{"compound": "trigonal TiSn2NbS8", "space_group": "No. 156", "system": "In_Sn center (site 2 of 2), 1 in 6", "method": "MACE-MPA-0 (machine-learned potential)", "remark": "doubtful: it includes the strain energy of another functional's geometry", "substitutional energy [eV]": 0.46}